chromium diboride (No. 166)
functional: SCAN
remark: doubtful: it includes the strain energy of another functional's geometry
energy of formation: -0.4 eV per atom
experiment: CrB2 (C32, hexagonal, P6/mmm): formation enthalpy -31 kcal/mol

NbPt (Pm-3m)
functional: rSCAN
remark: doubtful: it includes the strain energy of another functional's geometry
energy of formation: -0.3 eV per atom

Sc-Co-Ag-Ga compound Sc4CoAg2Ga (No. 166)
functional: PET-OMat-S (machine-learned potential)
energy of formation: -0.4 eV per atom

In3GaP2Sb2 (No. 8)
functional: LAK
remark: doubtful: it includes the strain energy of another functional's geometry
energy of formation: -0.3 eV per atom

VSn2SSe5 (No. 156)
functional: rev-vdW-DF2
energy of formation: -0.4 eV per atom

AuNiS2 (gold nickel sulfide) (No. 15)
functional: PET-OMat-S (machine-learned potential)
energy of formation: -0.2 eV per atom

Pb2CdSnTe4 (lead cadmium tin telluride) (No. 74), ordering with Imma symmetry, 46% of pairs unlike
functional: PET-OMat-S (machine-learned potential)
energy of formation: -0.3 eV per atom

Hf3VTe8 (hafnium vanadium telluride) (No. 166)
functional: rev-vdW-DF2
energy of formation: -0.6 eV per atom